Simulation summary

## a-InGaZnO₄ at a low density of 5.24 g/cm³, 13 O atoms (those within 4 Å of the defect) at interstitial H (charge -1; as H on metal; nearest metals In at 1.8 Å, In at 1.9 Å, Zn at 2.6 Å, Ga at 2.8 Å and In at 3.4 Å)
DFT-r2SCAN results
remark: not checked against measurements; a learned potential made the glass; usually not the lowest form at this charge; includes a lasting rearrangement of the glass; without the cell's charged background, about 0.2 eV higher per unit of positive charge
mean initial-state O 1s binding-energy shift (relative to the same atoms without the defect): -0.08 eV